Computed values

## GaSbO4 in P3121
DFT (LDA) results
average electron effective mass: 0.40 m0

## Br₂K₂Na₂O in I4/mmm, tetragonal
DFT (LDA) results
average electron effective mass: 0.34 m0

## rubidium telluride (Rb₂Te) in P6₃/mmc, hexagonal, at a pressure of 1.5 GPa
DFT (LDA) results
average electron effective mass: 0.22 m0

## Li2TaNbO6 in C2, +1% uniaxial strain along [010]
DFT (PBE) results
average electron effective mass: 1.86 m0